Crystal & Symmetry & Case & Functional & Remark & Result \\
\hline
Al1 Sc1 & #221 & vacancy-assisted Cr migration, substitutional on the Sc site, paired with V_Sc & PBEsol on r2SCAN geometries & not checked against measurements; the whole cell distorts, so it may depend on the cell's size; an upper bound; activation energies built on it missed their lab check & migration barrier (in all three dimensions) 1.64 eV; top of the highest hop in which the guest moves (above the lowest guest-vacancy pair) 1.56 eV \\
amorphous In-Ga-Zn oxide (In:Ga:Zn = 1:2:1) & - & Zn atom (bonded to 4 O; 3.61 Å from the defect) at interstitial H (charge -1; as a hydroxyl; nearest metals Ga at 2.4 Å, Zn at 2.6 Å, In at 3.0 Å, Ga at 3.1 Å and Ga at 3.5 Å) & LAK on r2SCAN geometries & such values missed their lab check; a learned potential made the glass; it may ionize in a larger cell; metals trap two of the electrons, and in HSE06 such forms are almost never as stable as charge +1 & quadrupole coupling C_Q of ⁶⁷Zn 15.9 MHz \\
(CH3)3CNH2 adsorbate on the Hf/N-terminated HfN(100) facet & - & - & rev-vdW-DF2 & - & zero-point energy change on adsorption 0.04 eV; net Bader charge on the adsorbate -0.09 e; work function change on adsorption (one adsorbate per 1.03 nm²) -0.56 eV; highest harmonic wavenumber of the adsorbate 3300 cm-1 \\
Al(OH)2(H2O)-AsH2 cluster (model of AlAs) at the intermediate of its aqueous Al-As bond cleavage by water & - & 3 further explicit waters, in pure water, hydrolysis; at this point: with the bond broken and no new group other than water on the metal & ωB97M-V/SMD//B3LYP-D4 & - & intrinsic atomic orbital charge on the central Al 1.52 e; intrinsic atomic orbital charge on the leaving As -0.59 e \\
ZB GaAs & - & pair made of H in an interstitial position and a Cu substitutional on Ga, net magnetization 1 μB (q = 0), 0 μB (q = -1) & hybrid DFT (HSE06) & from an extrapolated curve; such values missed their lab check & relaxation energy (charge 0, from the geometry of charge -1) 0.07 eV; Huang Rhys factor (charge 0, from the geometry of charge -1) 5.3 \\
HfO2 on Si(001) & - & O vacancy (charge +2; 2.7 Å into the amorphous HfO2 from the interface; nearest its centre are O at 1.0 Å, Hf at 2.2 Å and Hf at 2.3 Å) in a stack & PBEsol on HSE06 geometries & atoms' shifts narrowly missed their lab check; one small model of the interface; includes a wider rearrangement of the stack; atoms move off their sites & initial-state Hf 4f binding-energy shift caused by the defect (one atom 2.8 Å from the defect's centre) 0.67 eV; initial-state O 1s binding-energy shift caused by the defect (one atom 2.9 Å from the defect's centre, the 3rd highest in value of 3 sorts there) 0.21 eV; initial-state O 1s binding-energy shift caused by the defect (one atom 2.9 Å from the defect's centre, the 2nd highest in value of 3 sorts there) 0.28 eV; initial-state O 1s binding-energy shift caused by the defect (one atom 2.9 Å from the defect's centre, the highest in value of 3 sorts there) 0.49 eV; initial-state Hf 4f binding-energy shift caused by the defect (one atom 3.0 Å from the defect's centre) 0.24 eV; initial-state O 1s binding-energy shift caused by the defect (one atom 3.0 Å from the defect's centre) 0.25 eV \\
the reaction CH3CH2CH2CH2* → CH3CH2CH2CH* + H* on Si/Ti-terminated C54-TiSi2(131) (axes a < b < c) & - & - & RPBE//rev-vdW-DF2 & - & activation barrier from the adsorbed reactant 0.85 eV \\
single tantalum adatom at an A-type step, with its square microfacet, on Pd(111) & - & - & transition-state theory on PBEsol & the same calculation in r2SCAN+rVV10 missed its lab check on barriers; the adatom is metastable, as it's lower once it enters or rearranges the surface; the prefactor is assumed, and may be tenfold off; only a scale, as the barrier is under 3 kT & rate per path of hopping on the terrace (250 °C) 2.2e+11 s⁻¹; rate per path of hopping on the terrace (400 °C) 3.9e+11 s⁻¹ \\
HfZrO4 & Cmmm & Rh on Hf's site & hybrid DFT (HSE06) & a charge may not be stable; the carriers may be the host's own; a further charge may be stable & highest stable charge 3 e \\
MgZnSe2 & P-4m2 & La on Mg's site, an ordered alloy & DD-RSH-CAM + a hydrogenic model with r2SCAN's band mass & less sure for a partly filled d or f shell; this method missed its lab check & transition level above valence band (+1/0) 3.71 eV; transition level below conduction band (+1/0) 0.04 eV \\
CH2CH2OH adsorbed on Rh(111) precovered with 3.0 PF3 per nm² & - & 1.01 nm² cell & optB88-vdW//rev-vdW-DF2 & the same calculation in rev-vdW-DF2 missed its lab check on clean surfaces & formation energy (against CH4(g), H2O(g) and H2(g)) 1.19 eV; change in adsorption energy from the clean surface (positive if weaker) -0.15 eV \\
reaction Ni(CO)4(g) → Ni(s) + 2 C(s) + 2 CO2(g) & - & - & RPBE//rev-vdW-DF2 & this method missed its lab check, putting depositions too far uphill & electronic reaction energy -1.62 eV; reaction free energy with each gas at 1 bar (200 °C) -1.76 eV; reaction free energy with each gas at 1 bar (300 °C) -1.80 eV; reaction free energy with each gas at 1 bar (400 °C) -1.84 eV \\
antipolar o-HfO2 (100) film (Pbca, freestanding, 6 cation layers thick) & - & indices for (a, b, c) = (10.0, 5.2, 5.0) Å, 2 NH3(ads) per 26 Å² on each side & r2SCAN+rVV10 & not checked against measurements; the bare film is only metastable; sensitive to the arrangement of H & change in ionisation energy from the bare film (from the bulk band edge, mean of both faces) -3.35 eV \\
α-cristobalite SiO2(101) with 4.9 single silanols per nm² & - & band of the O-H stretch of OH bonded to C and Hf (one mode per cell) at the reacting site after the step O-HfCl3* + glycol → O-HfCl2(OCH2CH2OH)* + HCl (earlier: HfCl4 binds at O-H and loses Cl as HCl), 1.6 nm² cell & DFT-PBEsol & such values missed their lab check in r2SCAN+rVV10; another conformer than in r2SCAN+rVV10; the product may have lower forms & harmonic wavenumber 3658 cm-1 \\
gas-phase dissociation PtCp2⁺ → PtCp + Cp⁺ & - & - & ωB97M-V//ωB97X-D3(BJ) & not checked against measurements & dissociation energy at 0 K 5.91 eV \\
amorphous 2:1:2 indium-gallium-zinc oxide & - & O atom (bonded to 2 Ga and 2 Zn; 3.45 Å from the defect) at an O vacancy (charge 0; the missing O was bonded to 1 In, 1 Ga and 1 Zn; nearest metals Ga at 1.7 Å, Zn at 1.8 Å, Zn at 2.6 Å, In at 2.9 Å and Ga at 3.7 Å) & LAK on r2SCAN geometries & such values missed their lab check; a learned potential made the glass & quadrupole coupling C_Q of ¹⁷O -2.32 MHz \\
AlN in the flat-layer P6_3/mmc-type hexagonal structure (planarity imposed), with Mg on 8.33% and Si on 8.33% of cation sites & - & on a wurtzite-phase (0001) template at +2% epitaxial strain, single quasirandom Al40Mg4Si4N48 supercell & r2SCAN+rVV10 & not checked against measurements & energy relative to the wurtzite film 276.0 meV per formula unit \\
diamond (C) & - & pair made of a C vacancy and Al on a lattice site, charge -2, spin 1/2, about C2h symmetry, nucleus: C with 3 C at 1.51 to 1.53 Å and 1 Al at 2.00 Å, 2.72 Å from the atom with the most spin, mean of 2 alike & hybrid DFT (HSE06) & - & isotropic ¹³C hyperfine coupling a -5.20 MHz; axial ¹³C hyperfine coupling b (A∥ = a + 2b) -0.10 MHz; net spin on the atom (in its Voronoi cell) -0.001 electrons; net s spin on the atom (in its PAW sphere) -0.001 electrons; net p spin on the atom (in its PAW sphere) -0.001 electrons \\
one Ir interstitial in porous carbon-doped oxide (SiCOH) with a methyl-to-Si ratio of 2/3 & - & charge state 0, averaged over the lowest-energy site in each cell & DFT (r2SCAN) & this method missed its lab check; the glass is a bond-switching model & distance from Ir to its nearest atom 1.69 Å \\
3C-SiC (F-43m) with V on 1.56% of the Si sites (7.6×10²⁰ cm⁻³) & - & periodic array of neutral dopants, at the undoped r2SCAN lattice, site symmetry -42m, no spin-orbit coupling & DFT (r2SCAN) & not checked against measurements; another form is close in energy, and other methods may prefer it & share of the conduction band edge on V 4.6 %; spin splitting of the conduction band edge (minority minus majority) 0.011 eV \\
gaseous Mo(NtBu)2(NH2) & - & name: amidobis(tert-butylimido)molybdenum & binary-encounter-Bethe (BEB) theory on G0W0 levels//ωB97X-D3(BJ) & not checked against measurements & electron-impact ionization rate coefficient (Maxwellian electrons, kT = 2 eV) 1.4e-15 m³/s; electron-impact ionization rate coefficient (Maxwellian electrons, kT = 3 eV) 9.4e-15 m³/s; electron-impact ionization rate coefficient (Maxwellian electrons, kT = 5 eV) 5.5e-14 m³/s; electron-impact ionization rate coefficient (Maxwellian electrons, kT = 10 eV) 2.7e-13 m³/s \\
Re(0001) (clean surface) & - & ordered monolayer of the thiol C12H26S (R-SH → RS* + ½ H2, R = dodecyl), areal density 4.36 nm⁻², 2-molecule supercell & BEEF-vdW on rev-vdW-DF2 geometries & not checked against measurements & reaction energy per molecule (from the uncoated surface and the gas, negative if favourable) -2.42 eV; work function of the uncoated surface 5.24 eV \\
amorphous 4:1:1 indium-gallium-zinc oxide & - & O atom (bonded to 4 In at 2.02 to 2.52 Å), quenched, defect-free, sample ID 6 & DFT (r2SCAN) & such values missed their lab check; a learned potential made the glass; the sign means little, as η is near 1 & quadrupole coupling C_Q of ¹⁷O -2.87 MHz; field-gradient asymmetry η 1 \\
bare (111)-oriented Ir & - & band of the torsion of CH3 bonded to N (mixed with the skeletal bend at Ir bonded to 9 Ir and N; skeletal bend at N bonded to two C and two Ir; one mode per cell) at the reacting site after the step SiMe3* → SiMe2* + Me* (earlier: SiMe3(NMe2) dissociates at its bond to NMe2), computational cell 1.0 nm² in area & rev-vdW-DF2 & such values missed their lab check in r2SCAN+rVV10; the product may have lower forms & harmonic wavenumber 326 cm-1 \\